DFT results

At the transition-state theory on HSE06-D3(BJ)//r2SCAN+rVV10 with a CCSD(T) cluster correction level, the etch step (*O)Si(OH)3 + H2O(g) → *OH + Si(OH)4(g) (H2O breaking the last Si-O back bond, with a neighbouring group of the surface as the proton's relay; once the site has reacted with 2 H2O) on a-SiO2 with 4.1 surface OH sites per nm² (at the Si that starts bonded to O at 1.62, O at 1.63, O at 1.63 and O at 1.63 Å, whose 1.63 Å bond breaks, 1.45 nm² cell) (remark: r2SCAN+rVV10 missed its lab check on barriers; one patch of a glass that a learned potential made; one site of one small amorphous model; the surface is metastable, as it has a lower form) shows a log10(r/s⁻¹) for barrier crossing per vacant site from the gas at 1 Torr and 25 °C of -19.4, a log10(r/s⁻¹) for barrier crossing per vacant site from the gas at 1 Torr and 250 °C of -10.9, a log10(r/s⁻¹) for barrier crossing per vacant site from the gas at 1 Torr and 600 °C of -6.4, a common logarithm of the rate coefficient in s⁻¹ for crossing the barrier from the adsorbed state at 25 °C of -19.1, a common logarithm of the rate coefficient in s⁻¹ for crossing the barrier from the adsorbed state at 250 °C of -6.2 and a common logarithm of the rate coefficient in s⁻¹ for crossing the barrier from the adsorbed state at 600 °C of 0.5.